Simulation summary

compound; symmetry; theory; remark; ΔH_f [eV/atom]
Hf4N5; #12; HSE06; -; -1.76
NbCo3B2; #191; r2SCAN; -; -0.33
Sn2Pb3STe4; #12; SevenNet-l3i5 (machine-learned potential); -; -0.38
MoNiCuAl; P4mm; vdW-DF-cx; doubtful: it includes the strain energy of another functional's geometry; -0.17
In4Ga2Sb3As3; #115; GAM; -; -0.10
Pd2AuCuSn4; #164; r2SCAN+rVV10; -; -0.31
ZrNb4N5; #12; r2SCAN; -; -1.34
Ca2CdAuZn4; #6; r2SCAN; -; -0.36
Hg2Zn5S7; #160; PET-OMAD-S (machine-learned potential); -; -0.62
Cs3In3Sb2; #166; PET-MAD-S 1.6 (machine-learned potential); -; -0.29
Hg2SSe; #59; r2SCAN+rVV10; doubtful: it includes the strain energy of another functional's geometry; -0.12
C9H8BrNS; P-1; r2SCAN+D3(BJ); doubtful: it includes the strain energy of another functional's geometry; 0.01
Nb2C3; #63; PET-MAD-S 1.6 (machine-learned potential); -; 0.27
Rb2ZnSnTe4; #121; PBEsol; -; -0.60
Pb3STe2; #71; AM05; doubtful: it includes the strain energy of another functional's geometry; -0.38
BaAl2Zr2O8; P-3; HSE06; doubtful: it includes the strain energy of another functional's geometry; -3.27
W2ZrS5Te; P3m1; PET-OMat-S (machine-learned potential); doubtful: it includes the strain energy of another functional's geometry; -0.79
Au2Cu2SnBi; #65; r2SCAN; -; -0.01
Ga4NPAs2; #121; PET-OMAD-S (machine-learned potential); -; -0.23
AuGe4P2; #12; HSE06; -; 0.11
Li2NaTaSe2S2; #42; PET-MAD-S 1.6 (machine-learned potential); -; -1.28
LiTiPb2O6; I4/m; RPA@r2SCAN; -; -1.61
Ti4MoN5; #139; PBEsol; -; -1.63
InBPSb; #156; PBEsol; -; 0.15